Calculations on Fe9Ge2Zn (I4/mmm) with r²SCAN+SOC yield an orbital moments (spins along c, Zn) of -0.002 μB and an orbital moments (spins along a, Zn) of -0.002 μB.
With r²SCAN+SOC, we obtain for Mn4RhV5 (P4/mmm) an orbital moments (spins along c, Rh) of 0.028 μB.
With r²SCAN+SOC, we obtain for CrCu2S4Si (I-42m) an orbital moments (spins along [110], Cr) of -0.013 μB.
Calculations on B4Mn3O12Y (R3) with r²SCAN+SOC yield an orbital moments (spins along c, Mn) of -0.011 μB and an orbital moments (spins along a, Mn) of -0.010 μB.
With r²SCAN+SOC, we obtain for AuFePd3 (C2/c) an orbital moments (spins along [1 0 0.86], Fe) of 0.063 μB, an orbital moments (spins along [1 0 0.86], Au) of 0.024 μB and an orbital moments (spins along b, Fe) of 0.055 μB.
Calculations on F2MnS2Sr2 (P-4m2) with r²SCAN+SOC yield an orbital moments (spins along c, Mn) of 0.006 μB and an orbital moments (spins along a, Mn) of 0.006 μB.
Calculations on Fe3MgMn3P4 (P-6m2) with r²SCAN+SOC yield an orbital moments (spins along c, Mn) of 0.022 μB, an orbital moments (spins along c, Fe) of 0.015 μB, an orbital moments (spins along a, Mn) of 0.016 μB and an orbital moments (spins along a, Fe) of 0.023 μB.
Calculations on F5FeMg (P21/c) with r²SCAN+SOC yield an orbital moments (spins along b, Fe) of 0.011 μB and an orbital moments (spins along [1 0 0.13], Fe) of 0.011 μB.
Calculations on Ti2V3Cr (R-3m) with r²SCAN+SOC yield an orbital moments (spins along c, Cr) of -0.013 μB and an orbital moments (spins along a, Cr) of -0.008 μB.
With r²SCAN+SOC, we obtain for KAg2FeV2O8 (P-3) an orbital moments (spins along [0.03 0.02 1], Fe) of 0.013 μB and an orbital moments (spins along [1 0 −0.01], Fe) of 0.016 μB.
Calculations on Y2Ni9In (Cmmm) with r²SCAN+SOC yield an orbital moments (spins along b, Y) of -0.003 μB and an orbital moments (spins along c, Y) of -0.003 μB.
Calculations on VAu2 (Immm) with r²SCAN+SOC yield an orbital moments (spins along [1 −0.03 0.76], V) of 0.025 μB and an orbital moments (spins along [−0.03 1 0.01], V) of -0.018 μB.
Calculations on CuNi14Pd (Amm2) with r²SCAN+SOC yield an orbital moments (spins along b, Pd) of 0.018 μB and an orbital moments (spins along a, Pd) of 0.015 μB.
With r²SCAN+SOC, we obtain for Co8Hf2TaZr (R3m) an orbital moments (spins along c, Zr) of -0.040 μB, an orbital moments (spins along c, Ta) of 0.051 μB, an orbital moments (spins along a, Zr) of -0.033 μB and an orbital moments (spins along a, Ta) of 0.042 μB.
Calculations on NiV2S4 (C2/m) with r²SCAN+SOC yield an orbital moments (spins along [−0.03 0 1], Ni) of 0.073 μB and an orbital moments (spins along [−0.03 0 1], V) of -0.025 μB.
With r²SCAN+SOC, we obtain for FePd2Rh (P4mm) an orbital moments (spins along c, Fe) of 0.066 μB, an orbital moments (spins along c, Rh) of 0.068 μB, an orbital moments (spins along a, Fe) of 0.056 μB and an orbital moments (spins along a, Rh) of 0.070 μB.
Calculations on AgMnSe4Zn2 (I-42m) with r²SCAN+SOC yield an orbital moments (spins along c, Mn) of 0.019 μB, an orbital moments (spins along c, Se) of 0.011 μB, an orbital moments (spins along a, Mn) of 0.023 μB and an orbital moments (spins along a, Se) of 0.011 μB.
With r²SCAN+SOC, we obtain for Al2CoCrRh2Ti2 (P-4m2) an orbital moments (spins along c, Cr) of 0.005 μB and an orbital moments (spins along a, Cr) of 0.003 μB.
Calculations on AgFeZn4 (P4/mmm) with r²SCAN+SOC yield an orbital moments (spins along c, Fe) of 0.058 μB and an orbital moments (spins along a, Fe) of 0.065 μB.
With r²SCAN+SOC, we obtain for Al4MnY (Pmma) an orbital moments (spins along c, Y) of -0.006 μB, an orbital moments (spins along c, Mn) of 0.024 μB, an orbital moments (spins along a, Y) of -0.006 μB and an orbital moments (spins along a, Mn) of 0.022 μB.
With r²SCAN+SOC, we obtain for Pd8V (I4/mmm) an orbital moments (spins along [0 0.40 1], V) of 0.021 μB and an orbital moments (spins along a, V) of 0.028 μB.
With r²SCAN+SOC, we obtain for MnCo4Ni8 (C2/m) an orbital moments (spins along [301], Mn) of 0.015 μB and an orbital moments (spins along [1 0 −2], Mn) of 0.012 μB.
Calculations on MnRu5Si2Zr2 (P4/mbm) with r²SCAN+SOC yield an orbital moments (spins along c, Mn) of 0.022 μB and an orbital moments (spins along a, Mn) of 0.017 μB.
With r²SCAN+SOC, we obtain for Mn2NRu (R3m) an orbital moments (spins along [1 0.50 −0.03], Ru) of 0.033 μB, an orbital moments (spins along [1 0.50 −0.03], N) of -0.003 μB, an orbital moments (spins along b, Ru) of 0.025 μB and an orbital moments (spins along b, N) of 0.001 μB.
With r²SCAN+SOC, we obtain for CuMnS3Sr (P21/m) an orbital moments (spins along b, Mn) of -0.003 μB and an orbital moments (spins along [1 0 −0.09], Mn) of -0.004 μB.
With r²SCAN+SOC, we obtain for GeMn3Si2Ti3 (P-62m) an orbital moments (spins along c, Ti) of -0.012 μB, an orbital moments (spins along c, Mn) of 0.009 μB, an orbital moments (spins along a, Ti) of -0.014 μB and an orbital moments (spins along a, Mn) of 0.011 μB.
Calculations on Co2IrNi (P2/m) with r²SCAN+SOC yield an orbital moments (spins along [0.45 0 1], Ni) of 0.028 μB, an orbital moments (spins along [0.45 0 1], Ir) of 0.074 μB, an orbital moments (spins along [1 0 −0.16], Ni) of 0.046 μB and an orbital moments (spins along [1 0 −0.16], Ir) of 0.079 μB.
Calculations on Ag3Au4Mn (I4/mmm) with r²SCAN+SOC yield an orbital moments (spins along c, Mn) of 0.008 μB and an orbital moments (spins along a, Mn) of -0.002 μB.
Calculations on B2Ca2FeRu (P-4m2) with r²SCAN+SOC yield an orbital moments (spins along c, Fe) of 0.041 μB and an orbital moments (spins along c, Ru) of 0.013 μB.
With r²SCAN+SOC, we obtain for Cl4MnZn (P2/m) an orbital moments (spins along b, Mn) of 0.004 μB and an orbital moments (spins along [−0.09 0 1], Mn) of 0.005 μB.
Calculations on FeNi2CuN (P4/mmm) with r²SCAN+SOC yield an orbital moments (spins along a, Fe) of 0.027 μB.
With r²SCAN+SOC, we obtain for CoFeGa2 (I4/mmm) an orbital moments (spins along c, Fe) of 0.041 μB, an orbital moments (spins along c, Co) of 0.038 μB, an orbital moments (spins along a, Fe) of 0.050 μB and an orbital moments (spins along a, Co) of 0.046 μB.